With B3LYP, we obtain for rhombohedral Cd$_2$Zn$_3$SeTe$_4$ (R3m, rhombohedral) (1 GPa) a calculated band gap of 1.68 eV.
Calculations on GeO2 (I-4m2) (+2% biaxial strain in the (100) plane, other dimensions held) with HSE06@PBE yield a calculated band gap of 5.14 eV. In experiments on unstrained GeO2 (rutile, P42/mnm), the band gap is 4.6 eV.
Calculations on rock-salt SrSe (Fm-3m) with GW (G0W0 from PBE) yield a calculated band gap of 3.66 eV. As measured, it has a band gap of 3.81 eV (NaCl structure, 2 K, indirect, X-Gamma).
With AM05, we obtain for hexagonal VWN$_2$ (P6$_3$/mmc, hexagonal) a calculated band gap of 0.00 eV.
With HSE06, we obtain for tetragonal CaBaTi$_2$O$_6$ (P4mm, tetragonal) (keeping the CaPbTi$_2$O$_6$ lattice) a calculated band gap of 3.24 eV.
With HSE06, we obtain for a sheet of HfS2 (+1.5% biaxial strain in its plane) a calculated band gap of 2.22 eV.
Calculations on zinc-blende InP (under uniaxial strain of +2% in the [111] direction) with HSE06 yield a calculated band gap of 1.15 eV. When unstrained InP (sphalerite, F-43m) is measured, the band gap is 1.3 eV.
Calculations on monoclinic Na$_2$CuF$_4$ (P2$_1$/c, monoclinic) (+1.5% (100) biaxial strain) with PBE+D3 yield a calculated band gap of 2.24 eV.
With AM05, we obtain for orthorhombic Ba$_2$InNbO$_6$ (Amm2, orthorhombic) a calculated band gap of 1.90 eV.
Calculations on orthorhombic KScSn$_2$O$_6$ (Amm2, orthorhombic) (4 GPa) with PBE0 yield a calculated band gap of 4.09 eV.
Calculations on tetragonal ordered Ge$_{0.5}$Sn$_{0.5}$O (P4mm, tetragonal) with PBE0@PBE yield a calculated band gap of 1.96 eV.
Calculations on orthorhombic HfVCo$_2$Si$_2$ (Pmc2$_1$, orthorhombic) with PBE yield a calculated band gap of 0.00 eV.
Calculations on GeSi4C5 (Cm) with HSE06@PBE yield a calculated band gap of 2.33 eV.
Calculations on orthorhombic MoPbS$_4$ (Cmmm, orthorhombic) with PBEsol+SOC yield a calculated band gap of 0.00 eV.
With HSE06@PBE, we obtain for tetragonal Mg$_2$GeSiN$_4$ (I-4, tetragonal) (2.5 GPa) a calculated band gap of 4.82 eV.
With GW (G0W0 from PBE), we obtain for HfPtS4 (P2/m) (+1.5% biaxial strain in the (100) plane) a calculated band gap of 1.30 eV.
With HSE06@PBE, we obtain for monoclinic MgCdZn$_2$O$_4$ (Pm, monoclinic) (-1.6% (001) biaxial strain) a calculated band gap of 2.26 eV.
With HSEsol, we obtain for w-BN (P63mc) a calculated band gap of 6.40 eV. When BN (hexagonal, P63/mmc) is measured, the band gap is 5.8 eV (298 K).
Calculations on orthorhombic HfZr$_2$TiN$_4$ (Pmm2, orthorhombic) (biaxially strained by +3% in the (001) plane, cell otherwise fixed) with PBEsol yield a calculated band gap of 0.00 eV.
With PBEsol, we obtain for monoclinic Mg$_2$CdCaSe$_4$ (Cm, monoclinic) a calculated band gap of 1.89 eV.
With PBE, we obtain for 19H-SiC a calculated band gap of 1.97 eV. In the lab, SiC (phase not stated) shows a band gap of 3.3 eV.
Calculations on VCo2 (P-3m1) (on the lattice of VCr2) with PBEsol yield a calculated band gap of 0.00 eV.
With r²SCAN, we obtain for Mn6FeCu (Pm-3) (remark: doubtful) a calculated band gap of 0.00 eV.
With PBE, we obtain for Cd4SSeTe2 (P3m1, No. 156) (P3m1 ordering, 20% unlike pairs) (remark: doubtful: the gap is so narrow that the bands may be crossed or inverted) a calculated band gap of 0.10 eV.